Crystal; Case; Theory; Remark; net Bader charge of the oxygen atom in the ground state [e]; q_Bader(O) with the core hole (hole charge included) [e]
amorphous SiO₂ surface at a coverage of 4.1 OH per nm²; "surface O atom (bonded to H and Si, and to B of the adsorbate; donating an H bond to O; 0.1 Å below the adsorbate-free surface's top heavy atom) beside intact adsorbed BH3, coverage 0.69 per nm²"; r²SCAN on r²SCAN+rVV10 geometries; "one small patch, and a learned potential made the glass; the surface is metastable, as it has a lower form; at best metastable, as a reacted form is lower"; -1.53; -0.90